{"compound": "N-on-O substitutional defect near the amorphous Al₂O₃/amorphous InGaZnO₄ heterointerface", "system": "z = 0.2 Å into amorphous InGaZnO₄, with z = 0 at interface 1", "method": "TASK", "remark": "one site in one model; one charge is only metastable; includes a wider rearrangement of the stack; an unsure charge correction; its depth differs with its charge; the same calculation in HSE06 missed its lab check", "Fermi level above the amorphous InGaZnO₄ VBM at which charge states +6 and +5 have equal formation energy [eV]": -2.58}
{"compound": "N-on-O substitutional defect near the amorphous SiO₂/amorphous InGaZnO₄ heterointerface", "system": "z = 6.3 Å into amorphous InGaZnO₄, with z = 0 at interface 2", "method": "TASK", "remark": "one site in one model; includes a wider rearrangement of the stack; an unsure charge correction; the same calculation in HSE06 missed its lab check", "Fermi level above the amorphous InGaZnO₄ VBM at which charge states +3 and +2 have equal formation energy [eV]": 1.22}